| compound | space group | system | theory | remark | surface energy [J/m^2] |
|---|---|---|---|---|---|
| La₅Si₃O₁₃(10-10) surface | P6₃/m | - | r2SCAN | - | 0.53 |
| SnZr₃O₈(110) surface | P-43m | - | r2SCAN | - | 1.94 |
| cubic stannous tungstate(110) surface | - | - | r2SCAN | - | 0.28 |
| Sc₃Ge₆SbTe₁₂(010) surface | P-1 | - | r2SCAN+rVV10 | - | 0.43 |
| Rb7Ce3EuGdS12 | P2 | (10-1) surface | r2SCAN+rVV10 | - | 0.46 |
| AuPtTi₄C₃(001) surface | P2₁/m | - | r2SCAN | - | 0.91 |
| Zn₄Ba₄Ge₁₉(111) surface | I-43m | - | r2SCAN | may be polar | 0.84 |
| Ga₂Pd₄RhGe(201) surface | Pbam | - | r2SCAN+rVV10 | - | 1.52 |
| NiFe₃Zr₂(10-14) surface | R-3m | - | r2SCAN | - | 2.46 |
| Ba₂₃HgSb₈B₈O₂₄(11-20) surface | P3m1 | - | r2SCAN | perhaps lowered by a distortion | 0.70 |
| Hf₄AsN₄Te(20-1) surface | P2/m | - | r2SCAN | - | 0.92 |
| NiZr₃N(023) surface | Cmcm | treated as non-magnetic | r2SCAN | - | 2.12 |
| BeAl2O4 | Pnma | (100) surface | r2SCAN+U | - | 2.20 |
| Pd₆La₂Si(20-25) surface | R-3m | - | r2SCAN | perhaps lowered by a distortion | 1.24 |
| MgGe₂Te₂(01-11) surface | P-3m1 | - | r2SCAN+rVV10 | - | 0.52 |
| lutetium oxyhydride(111) surface | F-43m | - | r2SCAN | may be polar | 1.22 |